Computed values

| Compound | Space group | Method | Enthalpy of formation [eV atom⁻¹] | observed |
|---|---|---|---|---|
| Cu5BO3Se | P1 | r2SCAN+rVV10 | -0.86 | - |
| Ir2Au3 | P2/m | r2SCAN | 0.04 | - |
| CoAl2Se4 | P-42m | r2SCAN+rVV10 | -0.69 | - |
| hafnium phosphide (HfP) | P6_3/mmc | r2SCAN+rVV10 | -1.37 | - |
| Zn3AlAs3 | C2/m | r2SCAN+rVV10 | -0.30 | - |
| GeReO4 | Cmmm | r2SCAN | -1.62 | - |
| InCrBr7 | P-1 | r2SCAN+U+rVV10 | -0.88 | - |
| Bi2Fe4O9 | R-3c | r2SCAN | -1.50 | - |
| CuNi2Te4 | Fd-3m | r2SCAN | -0.19 | - |
| bromine pentafluoride (BrF5) | P-1 | r2SCAN+rVV10 | -1.04 | - |
| CaVO3 | P2_1 | r2SCAN | -2.99 | - |
| CrB2 | I41/amd | r2SCAN | -0.34 | CrB2 (C32, hexagonal, P6/mmm): formation enthalpy = -0.448 eV/atom |
| KBaHgSb | P4/nmm | r2SCAN | -0.80 | - |
| TiNi5Ge | I4/mmm | r2SCAN | -0.37 | - |
| GaSb3O6 | P-3 | r2SCAN+rVV10 | -1.54 | - |
| magnesium metasilicate (MgSiO3) | Pbcn | SCAN | -3.10 | formation enthalpy = -3087.9 kJ/mol for Mg2Si2O6 (protoenstatite, 298 K) |